Calculated properties

crystal, symmetry, system, measured, theory, E_vac − E_CBM [eV]
Li2SnN2(11-20), P-3m1, film thickness 9.8 Å, -, HSE06 hybrid DFT, 3.22
wurtzite AlSb(11-20), -, film thickness 13.0 Å, "AlSb (zincblende, F-43m): electron affinity 3.65 eV", DFT-LDA, 4.08